crystal, system, functional, remark, energy of the initial state relative to the neutral passivated site alone [eV], energy of the transition state relative to the neutral passivated site alone [eV], energy of the final state relative to the neutral passivated site alone [eV]
O dangling bond (backed by one Al) near the interface of amorphous Al2O3 on monolayer WSe2, "1.1 Å into the amorphous Al2O3 from interface 2, total charge 0, reaction: O-H → bare O + H on a nearby anion", HSE06+D3(BJ), one path at one site in one model; not checked against measurements, 0.16, 1.17, 1.02